DFT-HSE06 predicts that triclinic Ca5TiSn4B10O30 (P-1) has a calculated band gap with spin-orbit coupling of 4.99 eV.
DFT-r2SCAN gives orthorhombic Mn3NbHf2 (Amm2) a calculated band gap with spin-orbit coupling of 0.00 eV.
DFT-HSE06 gives orthorhombic ScTe3 (Cmcm) a calculated band gap with spin-orbit coupling of 0.00 eV.
DFT-HSE06 predicts that monoclinic Cu2Ba3Sb4 (C2/m) has a calculated band gap with spin-orbit coupling of 0.00 eV.
DFT-r2SCAN gives trigonal SnGa2Au2Ba (P-3m1) a calculated band gap with spin-orbit coupling of 0.00 eV.
DFT-r2SCAN predicts that Au6GaBi (P4/mmm) has a calculated band gap with spin-orbit coupling of 0.00 eV.
DFT-r2SCAN gives orthorhombic PtCoCrV (Pmmm) a calculated band gap with spin-orbit coupling of 0.00 eV.
DFT-r2SCAN gives tetragonal AuPd9V2 (P4/mmm) a calculated band gap with spin-orbit coupling of 0.00 eV.